{"compound": "SbAsSe3", "space_group": "No. 160", "method": "evGW0 from r2SCAN", "minimum direct band gap (evGW0) [eV]": 0.67}
{"compound": "La6Ga24Sb29", "space_group": "No. 164", "system": "gap: HSE06, wavelength: 365, period: 100, width: 30, height: 150", "method": "r2SCAN, with independent particles", "refractive index n of the film at 365 nm": 3.75, "k_film(365 nm)": 2.23}